1. WTiMo2Te8 (tungsten titanium molybdenum telluride) [Pmm2]: r2SCAN+rVV10 cell volume per atom 26.0 A^3/atom
2. Rb2PdF2IBr [Pm]: PBEsol cell volume per atom 28.2 A^3/atom
3. KF (potassium fluoride) [Fm-3m], +1.6% biaxial strain in the (111) plane: HSE06 lattice parameter along the a axis 5.409 angstrom, density ρ 2.440 g/cm3, average nearest-neighbor distance 2.705 angstrom, minimum first-shell distance around F 2.705 angstrom, longest F bond length in the first coordination shell 2.705 angstrom, strain perpendicular to the (111) plane -1.466 %; vs measured: unstrained KF (Fm-3m): density = 2.5 g/cm³ (specific gravity); unstrained KF (rock-salt, Fm-3m): a = 5.34 Å (powder X-ray diffraction)
4. KSbTe2 [R3m]: PBEsol C13 18.36 GPa, C33 47.57 GPa, C44 16.11 GPa, VRH Poisson's ratio 0.274, polycrystalline longitudinal sound velocity 3.137 km/s, polycrystalline transverse sound velocity 1.750 km/s
5. Pd-Ni-Pt compound Pd8NiPt [Cmmm]: PBEsol average distance from Pt to its 12 nearest neighbors 2.687 angstrom
6. Hf3ZrTa2Nb2Ge4 [C2]: SevenNet-l3i5 (machine-learned potential) cell volume per atom 18.5 A^3/atom
7. Ba2HgCu [R3m]: r²SCAN density of electronic states g(E) within roughly 0.2 eV on either side of the Fermi level 0.895 states/eV per atom, mean carrier speed at the Fermi energy 3.530 10⁵ m/s
8. CuNiP (copper nickel phosphide) [F-43m]: LDA cell volume per atom 12.0 A^3/atom